DFT results

Calculations on the (100) surface of MnAl3 (P42/mnm) (9.3 Å film) with DFT-HSE06 yield a density of states within about 0.2 eV of the Fermi level of 0.324 states/eV per atom, a spin polarisation near the Fermi level of 16.45 % and a largest spin moment on one atom of 4.115 μB. Calculations on the (100) surface of VFePt2 (Pmmn) (8.6 Å film) with DFT-PBEsol (remark: doubtful) yield a density of states within about 0.2 eV of the Fermi level of 0.724 states/eV per atom, a spin polarisation near the Fermi level of -42.17 % and a largest spin moment on one atom of 2.744 μB. With DFT-PBEsol, we obtain for the (10-10) facet of Pt2RuSc3 (P-3m1) (film thickness 7.9 Å) a density of states within about 0.2 eV of the Fermi level of 0.561 states/eV per atom. Calculations on the (101) facet of Al5Co2Ni2Rh (P4/mmm) (film thickness 11.2 Å) with DFT-r2SCAN yield a density of states within about 0.2 eV of the Fermi level of 0.366 states/eV per atom, a spin polarisation near the Fermi level of 8.28 % and a largest spin moment on one atom of 1.803 μB. With HISS+SOC, we obtain for the (10-10) facet of AuIn (P63/mmc) (film thickness 14.9 Å) (remark: doubtful) a density of states within about 0.2 eV of the Fermi level of 0.327 states/eV per atom. Calculations on the (100) surface of Ti2RuNiGe2 (Pmn21) (11.4 Å film) with DFT-HSE06 yield a density of states within about 0.2 eV of the Fermi level of 0.507 states/eV per atom. Calculations on the (110) facet of AlRu4Ta3 (P4/mmm) (film thickness 8.6 Å) with DFT-HSE06 yield a density of states within about 0.2 eV of the Fermi level of 0.406 states/eV per atom. With DFT-r2SCAN, we obtain for the (11-20) facet of AgSbSn2 (R-3m) (film thickness 4.2 Å) a density of states within about 0.2 eV of the Fermi level of 0.442 states/eV per atom. Calculations on the (110) facet of L21 AlNi2Ta (film thickness 8.4 Å) with HSEsol+SOC yield a density of states within about 0.2 eV of the Fermi level of 0.404 states/eV per atom. Calculations on a (11-20) film of SrSn2Ge2 (about 10 Å thick (on the ordered crystal's own axes), with In for the outermost Sn) with SOGGA yield a density of states within about 0.2 eV of the Fermi level of 0.400 states/eV per atom. With DFT-r2SCAN, we obtain for the (110) surface of Zr8C3N2 (C2/m) (11.1 Å film) a density of states within about 0.2 eV of the Fermi level of 0.630 states/eV per atom. Calculations on the (11-20) facet of AuBaGe (P-6m2) (film thickness 6.7 Å) with DFT-HSE06 yield a density of states within about 0.2 eV of the Fermi level of 0.518 states/eV per atom. Calculations on a (001)-oriented film of Tm (thickness ≈ 8 Å) with DFT-r2SCAN (remark: doubtful: the cell isn't fully relaxed) yield a density of states within about 0.2 eV of the Fermi level of 4.509 states/eV per atom, a spin polarisation near the Fermi level of -61.78 % and a largest spin moment on one atom of 1.784 μB. With HSEsol, we obtain for the (11-20) facet of AlCZr2 (R-3m) (film thickness 4.9 Å) a density of states within about 0.2 eV of the Fermi level of 0.546 states/eV per atom. With BEEF-vdW, we obtain for Ru2IrO6 (P-3m1) a density of states within about 0.2 eV of the Fermi level of 0.355 states/eV per atom. With rev-vdW-DF2, we obtain for the (101) facet of rutile-type O2W (film thickness 7.1 Å) a density of states within about 0.2 eV of the Fermi level of 0.347 states/eV per atom. Calculations on the (010) facet of As4CuPdSr2 (Amm2) (film thickness 11.0 Å) with DFT-r2SCAN (remark: doubtful) yield a density of states within about 0.2 eV of the Fermi level of 0.486 states/eV per atom. With r2SCAN+SOC, we obtain for CaPt2Y (P4/mmm) a density of states within about 0.2 eV of the Fermi level of 0.406 states/eV per atom and a mean Fermi velocity of 7.692 10⁵ m/s. With DFT-HSE06, we obtain for the (110) facet of Au3SbSn2 (C2/c) (film thickness 13.1 Å) (remark: doubtful) a density of states within about 0.2 eV of the Fermi level of 0.376 states/eV per atom. Calculations on the (110) facet of AlFe2W (P4/mmm) (film thickness 8.1 Å) with DFT-r2SCAN yield a density of states within about 0.2 eV of the Fermi level of 0.519 states/eV per atom. With DFT-HSE06, we obtain for the (10-10) facet of CoCu4Pt (P-3m1) (film thickness 4.5 Å) a density of states within about 0.2 eV of the Fermi level of 0.280 states/eV per atom, a spin polarisation near the Fermi level of 4.97 % and a largest spin moment on one atom of 2.126 μB. With HISS, we obtain for the (110) facet of Al5Ni (P4/mmm) (film thickness 7.9 Å) (remark: doubtful) a density of states within about 0.2 eV of the Fermi level of 0.349 states/eV per atom. With DFT (LDA), we obtain for the (110) surface of Si2C (I41/amd) (6.9 Å film) a density of states within about 0.2 eV of the Fermi level of 0.197 states/eV per atom. Calculations on the (10-10) facet of OSc2Zr (P63/mmc) (film thickness 10.9 Å) with DFT-r2SCAN yield a density of states within about 0.2 eV of the Fermi level of 0.978 states/eV per atom.